{"compound": "monoclinic VYOSe2", "space_group": "C2/m", "system": "Va_Se⁰ center (3-fold site), 30-atom host supercell", "method": "r2SCAN", "mean outward shift of the defect site's first shell of neighbours [Å]": 0.205, "largest shift of a host atom [Å]": 0.242}
{"compound": "CaNbSi2O7", "space_group": "C2", "system": "neutral O interstitial, 33-atom cell", "method": "HSE06", "density of states within about 0.4 eV of the Fermi level [states/eV per atom]": 0.258}
{"compound": "NiAu2Ga2", "space_group": "P3m1", "method": "vdW-DF-cx", "density of states within about 0.4 eV of the Fermi level [states/eV per atom]": 0.413}
{"compound": "orthorhombic TiSiC2", "space_group": "Pmc21", "method": "PBEsol+DMFT", "largest lasting moment of a d shell in the paramagnet [μB]": 0.033, "largest instantaneous moment of a d shell [μB]": 1.450}
{"compound": "orthorhombic Al7P3As3Sb", "space_group": "Imm2", "system": "v_Al⁰ center (site 3 of 7), supercell size: 28 atoms, reference: pure elements", "method": "LDA", "remark": "doubtful: it includes the strain energy of another functional's geometry", "formation energy [eV]": 3.7}
{"compound": "orthorhombic VTi2O6", "space_group": "Pnnm", "method": "HSE06", "formation energy [eV/atom]": -3.0}
{"compound": "(100)-oriented orthorhombic Ag2TeS surface", "space_group": "Cmc21", "system": "4.4 Å slab", "method": "HSE06", "remark": "doubtful: it includes the strain energy of another functional's geometry", "surface energy [J/m2]": 0.2}
{"compound": "Pd6Cu2B", "space_group": "Fm-3m", "system": "Ni substituting for Pd, 1 in 24", "method": "MACE-MPA-0 (machine-learned potential)", "substitution energy [eV]": 0.4}
{"compound": "monoclinic BiNiF5", "space_group": "C2/c", "system": "Pb_Bi center, 1 in every 4 substituted", "method": "DSH", "remark": "not the ground state", "calculated widest gap near the Fermi level [eV]": 5.176, "calculated gap between filled and empty levels [eV]": 2.170, "net spin moment of the cell [μB]": 7, "largest spin moment on one atom [μB]": 1.864}
{"compound": "orthorhombic ZnCdS2", "space_group": "Pna21", "method": "r2SCAN", "formation energy [eV/atom]": -0.9}
{"compound": "hexagonal W3Se2Te4", "space_group": "P-6m2", "system": "P_Te center (site 1 of 2), 1 in every 16 substituted", "method": "r2SCAN", "remark": "doubtful: the moment doesn't fit the electron count, so bands are partly filled on this k-mesh", "net spin moment of the cell [μB]": 0.625, "largest spin moment on one atom [μB]": 0.091}
{"compound": "hexagonal Al6Au3Sr2", "space_group": "P-62m", "method": "PBEsol", "volume [Å³/atom]": 21}
{"compound": "trigonal V8Ti3Zr", "space_group": "P3m1", "system": "Ta_Ti center (next to 1 Ti, 12 V and 3 Zr), 1 in every 9 substituted", "method": "HSE06", "substitution energy [eV]": -0.9}
{"compound": "monoclinic NiCo4", "space_group": "C2/m", "method": "vdW-DF2", "density of states within about 0.2 eV of the Fermi level [states/eV per atom]": 1.088, "spin polarisation near the Fermi level [%]": -74.26, "largest spin moment on one atom [μB]": 1.609}
{"compound": "monoclinic SnGa20P15Sb6", "space_group": "Cm", "method": "PBE0", "calculated widest gap near the Fermi level [eV]": 0.225, "calculated gap between filled and empty levels [eV]": 0.000}
{"compound": "orthorhombic Cu3Sr2S2O3", "space_group": "Imm2", "method": "r2SCAN", "mean distance from S to its 2 nearest neighbours [Å]": 2.200}